Simulation summary

tetragonal Co2NiAg (space group No. 139) by DFT-PBEsol → K_0 192 GPa
orthorhombic TiTaMo3 (space group No. 42) by DFT-PBEsol → K_0 224 GPa
trigonal P2WO8 (space group No. 164) by rVV10 → K_0 80 GPa
rhombohedral Mg2YPd4Al (space group No. 166) by PET-OMAD-S (machine-learned potential) → K_0 101 GPa
CoCuAl (space group P21/m) by DFT-PBEsol → K_0 157 GPa
orthorhombic Ni3Ag5 (space group No. 65) by DFT-r2SCAN → K_0 128 GPa
orthorhombic Sc6IrCo5 (space group No. 65) by DFT-PBEsol → K_0 136 GPa
orthorhombic Mn12W2CrFe (space group No. 44) by MACE-MPA-0 (machine-learned potential) → K_0 136 GPa
monoclinic InGa2As2Sb (space group No. 8) by PET-OMat-S (machine-learned potential) → K_0 50 GPa
hexagonal Ta4GaC3 (space group No. 194) by PET-MAD-S 1.6 (machine-learned potential) → K_0 198 GPa
Bi8O8TeS3 (space group C2/m) by MACE-MPA-0 (machine-learned potential) → K_0 72 GPa
trigonal Hg8N4I3Cl (space group No. 164) by PET-OMat-S (machine-learned potential) → K_0 47 GPa
trigonal PbSn2Se2Te (space group No. 156) by PET-OMat-S (machine-learned potential) → K_0 31 GPa
orthorhombic Ca6PdAu5 (space group No. 65) by SevenNet-0 (machine-learned potential) → K_0 49 GPa
orthorhombic La3Ga3Ge (space group No. 44) by DFT-PBEsol → K_0 62 GPa
orthorhombic Nb2TiVO8 (space group No. 65) by DFT-PBEsol → K_0 229 GPa
tetragonal CrCu8 (space group No. 139) by DFT-PBEsol → K_0 159 GPa
monoclinic Ta3TiC3Si (space group No. 8) by PET-OMat-S (machine-learned potential) → K_0 171 GPa
orthorhombic Pt2Co3Cu3 (space group No. 21) by DFT-r2SCAN → K_0 189 GPa
Ag2Zn2AlGaSe6 (space group P1) by PET-OMAD-S (machine-learned potential) → K_0 59 GPa
trigonal Ti12Al6C5N (space group No. 162) by PET-OMat-S (machine-learned potential) → K_0 135 GPa
monoclinic Cu4CoSn2S7 (space group No. 5) by PET-OMat-S+D3(BJ) (machine-learned potential) (remark: not the ground state) → K_0 80 GPa
tetragonal Ta2NbWC4 (space group No. 99) by DFT-PBEsol → K_0 349 GPa
cubic Al4TeS3 (space group No. 221) by DFT-r2SCAN → K_0 71 GPa